Computed values

With r2SCAN on a learned potential's paths, we obtain for Zn(i) diffusion in 6H-Ba3ZnSb2O9 (ion charge: 2, path: the easiest) a migration barrier Em of 0.33 eV.
With r²SCAN, we obtain for Zr(i) diffusion in Y3Al5O12 in Ia-3d, no. 230 (garnet, net charge +4) (remark: In r2SCAN a form with the displaced host atom further from the guest, or the host further rearranged, lies up to 0.2 eV below the lowest compact form) a three-dimensional migration energy of 1.95 eV.
Calculations on N vacancy diffusion in ordered Ga0.5Al0.5N in P3m1, no. 156 (ion charge: -3, path: the easiest) with r2SCAN on a learned potential's paths yield a migration barrier Em of 2.86 eV.
With r²SCAN, we obtain for Ge(i) diffusion in ZrSiO4 in I4_1/amd, no. 141 (zircon-type, net charge +4) (remark: r2SCAN's barrier changed by +0.51 eV from the smaller supercell to the larger, so it may not be converged in the cell's size) a barrier to migration in the [0 0 1] direction of 1.27 eV and an upper bound to the energy barrier for migration in three dimensions of 2.33 eV.